scalar-relativistic ωB97M-V gives an isolated system of one neutral lithium atom and one neutral rhenium atom (lowest state found, head-on (180° c.m. scattering), c.m. energies) (remark: not checked against measurements) a distance of closest approach r_0 at E = 300 eV of 0.535 Å, a distance of closest approach r_0 at E = 1000 eV of 0.3503 Å and a distance of closest approach r_0 at E = 3000 eV of 0.2198 Å.
optB88-vdW//rev-vdW-DF2 predicts that bond scission in Mo(NH)I3* to give MoI3* and NH* on a β-Mo2N(001) slab terminated by Mo and N atoms (remark: this method puts whole depositions too far uphill; the program warned about an electronic state) has a Δ_rE for separately adsorbed species of 0.41 eV.
BEEF-vdW on rescaled rev-vdW-DF2 geometries gives F in place of one Al atom 2.3 Å below the Al-terminated θ-CuAl2(001) surface (F relaxes off the site) (remark: the same calculation in rev-vdW-DF2 missed its lab check on pure metals) a substitution energy of F for Al (F referenced to gas-phase HF minus ½ H2, Al to solid Al) of 0.26 eV and a segregation energy E_seg with respect to the same type of site at a depth of 4.7 Å (negative if this site is favoured) of -0.06 eV.
ωB97M-V/SMD//B3LYP-D4 with 12 explicit outer waters predicts that the [Mo(NH2OH)(H2O)5]3+ cation in aqueous media (octahedral, quartet, ligand bound by 1 O on N, protonated at amine N; ligand, in any protonation state: hydroxylamine) has an intrinsic atomic orbital charge summed over the explicit outer waters of 0.87 e.
ωB97M-V//ωB97X-D3(BJ) gives gaseous Al(NEtMe)3 (name: tris(ethylmethylamido)aluminium) a ΔE for cation relaxation from the neutral equilibrium structure of -0.45 eV.
r2SCAN predicts that C on O's site next to interstitial H in HfZrO4 in Pc (polar orthorhombic phase, Hf and Zr in alternate (001) planes, charge -3, on the O site with 2 Hf at 2.13 to 2.25 Å and 2 Zr at 2.13 to 2.26 Å) (remark: such values missed their lab check, which had only other elements) has an initial-state shift in Zr 3d core-electron binding energy (ΔCEBE) from its perfect-crystal value, for a single atom 2.3 Å from the defect center of -1.15 eV, an initial-state shift in Zr 3d core-electron binding energy (ΔCEBE) from its perfect-crystal value, for a single atom 3.0 Å from the defect center of -0.68 eV and an initial-state shift in Zr 3d core-electron binding energy (ΔCEBE) from its perfect-crystal value, for a single atom 3.4 Å from the defect center of -1.19 eV.
r²SCAN on HSE06 geometries gives a carbon–carbon defect pair (CSi–CSi) in beta-silicon nitride (charge +1, spin 1/2, about Cs symmetry, nucleus: C with 3 N at 1.36 to 1.40 Å, part of the defect, 2.67 Å from the atom with the most spin) a net unpaired spin inside the atomic Voronoi polyhedron of -0.001 electrons.
r²SCAN ΔSCF on r²SCAN+rVV10 geometries gives an S atom (in SH; bonded to H, and to Si of the surface) of reacted H2S (split into SH (on Si) and H (on Ge)) on Si0.5Ge0.5(100)-p(2×2) (clean, asymmetric-dimer model) (adsorbed at an areal density of 0.82/nm²) (remark: not checked against measurements; one random arrangement of the alloy; other products may be lower) a S 2p3/2 CLS relative to S coordinated to 2 H in an isolated H2S molecule of -3.00 eV, an initial-state contribution to the sulfur 2p3/2 chemical shift from sulfur with 2 bonded hydrogen neighbours in H2S vapour of 0.08 eV and an electronic relaxation part of the sulfur 2p3/2 XPS shift, referenced to S attached to 2 H in H2S vapour of -3.08 eV.